First-principles data

2H-WSe2 (P63/mmc) substitutionally doped with vanadium to 3.2×10²⁰ cm⁻³ (2% of the tungsten sites), layered bulk crystal, periodic neutral dopants, pristine r2SCAN+rVV10 cell, no SOC / LAK on r2SCAN+rVV10 geometries (remark: not checked against measurements) / scattering potential of the dopant for valence band holes (product of cell volume and r.m.s. matrix element, wave vector change 1.16 Å⁻¹, 0.22 eV from the band edge): 24 eV Å³
single Ni atom adsorbed at an A-type, square-microfaceted step of Ru(0001) / transition-state theory on r2SCAN+rVV10 with PBEsol's prefactor (remark: this method missed its lab check on barriers; the slab's magnetism may be an artefact) / terrace diffusion hop rate per path at 25 °C: 2.8e+07 s⁻¹ / terrace diffusion hop rate per path at 100 °C: 2.9e+08 s⁻¹ / terrace diffusion hop rate per path at 250 °C: 4.3e+09 s⁻¹ / terrace diffusion hop rate per path at 400 °C: 1.9e+10 s⁻¹
formation of cyclo[C(CH3)CH2CH2CH2CH2]* and H* from cyclo[CH(CH3)CH2CH2CH2CH2]* on the Rh(211) facet / harmonic transition-state theory on rev-vdW-DF2 (remark: this method missed its lab check on barriers) / log10 of the forward rate coefficient in s⁻¹ at 200 °C: 9.8 / log10 of the forward rate coefficient in s⁻¹ at 300 °C: 10.2 / log10 of the forward rate coefficient in s⁻¹ at 400 °C: 10.6 / log10 of the reverse rate constant in s⁻¹ at 300 °C, per site at unit coverages: 6.7 / log10 γ at 300 °C, γ = reaction probability per gas-surface collision: -0.1
amorphous SiO2 with 4.1 OH per nm², reaction O-H* + Mo(NtBu)2(NMe2)2 → O-Mo(NtBu)2(NMe2)* + HNMe2 (Mo(NtBu)2(NMe2)2 = bis(tert-butylimido)bis(dimethylamido)molybdenum), 1.45 nm² cell, gas at 10 Pa / transition-state theory on rev-vdW-DF2//r2SCAN+rVV10 (remark: this method missed its lab check on sticking probabilities; an upper limit; no saddle was found; one patch of a glass that a learned potential made; the slab has a lower form) / base-10 logarithm of the reactive sticking coefficient, 250 °C: 0.0
I_Si in WSi2(112) (tetragonal phase, Si termination, depth 0.5 Å), optimized geometry has I off its nominal site / BEEF-vdW on rescaled rev-vdW-DF2 geometries (remark: the same calculation in rev-vdW-DF2 missed its lab check on pure metals) / I-for-Si substitutional energy with μ(I) = E(HI, gas) − ½E(H2, gas) and μ(Si) = E(solid Si) per atom: -0.55 eV / ΔE_seg (this site minus the equivalent site at 4.4 Å depth): -5.05 eV
rock-salt MgO, Zr_Mg, charge +2, atom: O with 1 Zr at 2.09 Å and 5 Mg at 2.16 to 2.17 Å, 2.1 Å from the defect / r2SCAN ΔSCF (remark: such values missed their lab check) / O 1s core-level shift relative to the perfect crystal: 1.49 eV / O 1s BE shift due to initial-state effects, relative to the perfect lattice: 1.83 eV / final-state contribution to the O 1s core-level shift relative to the perfect crystal: -0.34 eV
gaseous ReO2F, name: fluorodioxorhenium / binary-encounter-Bethe (BEB) theory on Hartree-Fock orbitals with an ωB97M-V threshold (remark: not checked against measurements; Hartree-Fock's electronic state may differ from DFT's) / total ionization cross section at an incident electron energy of 12 eV: 0.152 Å² / total ionization cross section at an incident electron energy of 15 eV: 0.475 Å² / total ionization cross section at an incident electron energy of 20 eV: 1.61 Å² / total ionization cross section at an incident electron energy of 30 eV: 3.91 Å² / total ionization cross section at an incident electron energy of 50 eV: 6.18 Å² / total ionization cross section at an incident electron energy of 70 eV: 7.02 Å²
uptake of dissolved CH4N2S by the aqueous [Cu(H2O)4]⁺ cation to form [Cu(CH4N2S)(H2O)3]⁺ with loss of one H2O, ligand, in any protonation state: thiourea / ωB97M-V/SMD//B3LYP-D4 with 12 explicit outer waters (remark: this method missed its lab check; the method's mean absolute error on like measurements is 1.8 log units; a structure keeps a stray imaginary mode) / log10 K_assoc at T = 25 °C: 7.3 / ΔG° of reaction at 25 °C: -41.4 kJ/mol
zinc- and titanium-codoped wurtzite GaN, with 25% and 25% of cation sites occupied, respectively, zero pressure, single Ga24Zn12Ti12N48 SQS realization, uniform (no nucleation or domain walls) switching through the layered hexagonal structure / r2SCAN+rVV10 / mean anion–cation relative displacement: 1.247 Å / effective charge per anion over the polarization reversal path: -2.97 e
TiAl2 (#65), titanium-on-aluminum-site plus aluminum monovacancy pair, in the setting with a < b / PBEsol + transition-state theory with r2SCAN vibrations (remark: the same calculation in r2SCAN missed its lab check on diffusion in compounds) / log10 Dd ∥ c (defect diffusivity in cm²/s, T = 300 °C): -13.7
LuSi (#63), Lu lattice sites left vacant at random, 6.2 defects per 100 lattice sites, i.e. 12% of the Lu sublattice / GGA-PBEsol / typical nearest-neighbour Lu–Lu separation: 3.41 Å / typical nearest-neighbor distance from Lu to Si: 2.83 Å / typical nearest-neighbour Si–Si separation: 2.42 Å
the reaction chd* → cyclo[CH2CHCHCHCHCH]* + H* on Al-terminated γ-TiAl(110), chd: 1,3-cyclohexadiene / optB88-vdW//rev-vdW-DF2 (remark: not checked against measurements) / energy change of the surface reaction, each species adsorbed on its own: -0.31 eV
gas-phase reaction Al(N(CH3)2)2(EtCp) → Al(N(CH3)2)2 + EtCp / CCSD(T)//PBE0-D3(BJ) (remark: not checked against measurements) / reaction enthalpy at 298 K: 313.6 kJ/mol
pre-reactive complex for gas-phase ligand exchange between RhCl(CO)2 and Si2H6 to form RhH(CO)2 and SiH3SiH2Cl, spin-zero state / ωB97X-D3(BJ) / d(Rh–Cl) for the bond broken by the reaction: 2.32 Å / rhodium-chlorine bond order from Mayer analysis for the bond that the reaction breaks: 0.92 / d(Si–H) for the bond broken by the reaction: 1.91 Å / silicon-hydrogen bond order from Mayer analysis for the bond that the reaction breaks: 0.28 / r_Rh–H (bond formed during the reaction): 1.59 Å / Rh-H Mayer bond order (bond formed by the reaction): 0.68
one Ca atom on free-standing pristine monolayer 1T-PtSe2 / rev-vdW-DF2 on r2SCAN+rVV10 geometries (remark: not checked against measurements; may not be converged) / through-sheet diffusion barrier from where the atom lands: 2.00 eV
amorphous In-Ga-Zn oxide (In:Ga:Zn = 1:2:1), O vacancy holding one H (charge 0; as H on metal; the missing O was bonded to 2 Ga and 1 Zn; nearest metals Ga at 1.6 Å, Zn at 2.1 Å, Ga at 2.3 Å, Ga at 3.1 Å and Zn at 3.1 Å) / LAK on r2SCAN geometries (remark: not checked against measurements; a learned potential made the glass; this form is never the stable one in HSE06) / standard deviation of the complete electron paramagnetic resonance line shape from hyperfine coupling to indium, gallium and hydrogen nuclei: 59.8 mT / standard deviation of the full EPR spectrum due to In, Ga and H hyperfine splittings excluding the largest-contributing nucleus: 4.1 mT / participation ratio P of the spin distribution (~170-atom cell, whole cell = 1): 0.041